r2SCAN meta-GGA predicts that a bromine interstitial defect in TaN (space group P6̄m2, #187) (lowest-energy Br defect, Br replaces N by kick-out, CN = 6 N + 6 Ta, off-lattice displacement of host N) has a shortest Br-N distance of 2.31 Å, a shortest Br-Ta distance of 2.32 Å and a distance of Br from the nearest ideal N site (a vacated one) of 0.10 Å.